DFT results

rhombohedral ordered In₀.₅Ga₀.₅Sb (R3m), Ga_In× defect (site 2 of 2), 32-atom simulation cell, with respect to the elemental phases
functional: r2SCAN meta-GGA
formation energy E_f: -0.01 eV

Ba₃Cl₂Sn, (010) surface slab, ≈10-Å-thick layer, indices in the ordered crystal's lattice basis
functional: v2-sregTM
electronic DOS in a window of about ±0.2 eV centered on the Fermi energy: 0.328 states/eV per atom

orthorhombic BaCu₃O₅Sr (Amm2)
functional: SevenNet-0 (machine-learned potential)
ΔE_f: -1.47 eV atom⁻¹

(010) monoclinic GeNiY₂ surface (P2₁/m), d_slab = 6.1 Å
functional: DFT (PBEsol)
electronic DOS in a window of about ±0.2 eV centered on the Fermi energy: 0.634 states/eV per atom

tetragonal Al₂CuPtRu₂ (P4/mmm)
functional: r2SCAN meta-GGA
cell parameter a: 3.015 Å
cell parameter along the c axis: 8.827 Å

monoclinic BiSSbTe₂ (Cm), two-dimensional structure, number of layers: 2
functional: HSE06@PBE
calculated lowest direct bandgap: 0.816 eV

(11-20) trigonal Pb₃SSe₂ surface (P-3m1), d_slab = 6.4 Å
functional: r2SCAN meta-GGA
mean nearest-neighbor separation: 2.845 Å
film thickness (nucleus to nucleus): 4.272 Å
smallest interatomic separation: 2.703 Å

tetragonal AlCu₄GaScTi (P4/mmm), Ni_Cu defect, substituted fraction x = 1/16
functional: HSE06 hybrid DFT
remark: doubtful: it includes the strain energy of another functional's geometry
substitutional energy: -0.63 eV

(11-20) hexagonal ordered YTe₀.₅Se₀.₅ surface (P6₃/mmc), d_slab = 6.1 Å
functional: r2SCAN meta-GGA
remark: doubtful: it includes the strain energy of another functional's geometry
surface energy γ: 0.89 J m⁻²

tetragonal MoTaW₆ (P4/mmm), Zr_Ta defect, substituted fraction x = 1/4
functional: r2SCAN+SOC
electronic DOS in a window of about ±0.4 eV centered on the Fermi energy: 0.373 states/eV per atom

Bi2S2Se (R-3m)
functional: rVV10
C13: 23.65 GPa
C33: 42.46 GPa
C44: 22.50 GPa
isotropic Poisson ratio (VRH): 0.260

(100) monoclinic AgPt₂ surface (P2₁/m), d_slab = 8.1 Å
functional: EAM (force field)
surface energy γ: 1.16 J m⁻²